DFT results

AlN(0001) covered by YB2 by r2SCAN → interface energy 1.66 J/m²
ZnO(10-10) covered by RuSb by r2SCAN → interface energy 1.33 J/m²
NiAs on AlN(10-10) by r2SCAN → interface energy 2.09 J/m²
ZnO(000-1) covered by Ti2Pd3 by r2SCAN → interface energy -1.86 J/m²
Ga2AsSb(001) covered by Cr by r2SCAN → interface energy 1.61 J/m²
InP(110) covered by IrSn by r2SCAN → interface energy 0.75 J/m²
diamond(100) covered by VSn2 by r2SCAN → interface energy 4.19 J/m²
Si(100) covered by LaSi, with Sr segregation by r2SCAN → interface energy 0.43 J/m²
Si(111) covered by W5Si3, with Ca segregation by r2SCAN → interface energy 1.16 J/m²
InAlAs2(001) covered by YSb by r2SCAN → interface energy -0.56 J/m²
Si(100) covered by Sc3Si5, with Se segregation by r2SCAN → interface energy 0.68 J/m²
β-Ga2O3(001) covered by ZrOs by r2SCAN → interface energy -0.50 J/m²
LaZn on AlN(0001) by r2SCAN → interface energy 1.20 J/m²
GaN(10-10) covered by CoSi2 by r2SCAN → interface energy 1.72 J/m²
β-Ga2O3(001) covered by PdGa5 by r2SCAN → interface energy 0.85 J/m²
Si(100) covered by ScGe by r2SCAN → interface energy -0.12 J/m²
NbIr3 on GaN(0001) by r2SCAN → interface energy 1.68 J/m²
AlGaAs2(110) covered by Pb by r2SCAN → interface energy 0.62 J/m²
IrO2 on AlGaN2(0001) by r2SCAN → interface energy -2.37 J/m²
6H-SiC(0001) covered by MgY by r2SCAN → interface energy 0.95 J/m²
MoB on GaAs(110) by r2SCAN → interface energy 1.87 J/m²
Zr3In on InGaAs2(001) by r2SCAN → interface energy -0.45 J/m²
ZnS(001) covered by ErSi by r2SCAN → interface energy -1.02 J/m²
Si(100) covered by Nb3Os by r2SCAN → interface energy 0.33 J/m²